First-principles data

Compound; Symmetry; System; Theory; Remark; net magnetization [μB/atom]
Pt2Cu3Ni3; Fmmm; -; HSEsol; -; 0.43
MnNi2; #12; -; r²SCAN+rVV10; not the ground state; 1.67
CoC2N2S2; #12; -; r2SCAN; -; 0.43
MnBeGeSiAs4; #82; -; PBEsol; -; 0.60
InNbCu4; #216; -; HISS; -; 0.33
Mn3Pt2; #123; uniaxial [100] strain of +2%; r2SCAN; not the ground state; 2.59
NiRu; #221; same cell size and shape as NiMn; r²SCAN+SOC; -; 0.01
NiPd5Ag2; #10; same cell size and shape as Pd5PtAg2; optB86b-vdW+SOC; -; 0.23